Simulation summary

Calculations on Eu3SnZnTe5 (R3m) with DFT (PBEsol) yield an electron spin polarization in an energy window around E_F of 93.13 % and a largest local magnetic moment (spin contribution) of 6.849 Bohr magnetons.